DFT results

We ran HISS on tetragonal CuAuInAlTe4 (I-4) (ε_biax = -0.8% in the (110) plane) and found that its calculated direct gap E_g,dir is 1.156 eV, its energy relative to the unstrained structure is 1.204 meV/atom and its average in-plane stress (σ_xx + σ_yy)/2 (tensile > 0) is -0.811 GPa.